First-principles data

We ran ωB97X-D3(BJ) on TaI5 + SiF2 → Ta(SiF2I)I4 (insertion, gas phase) (remark: the bond is only partly broken in the product) and found that its Hirshfeld charge on the Ta in the product is 0.24 e and its Hirshfeld charge on the Si in the product is 0.30 e.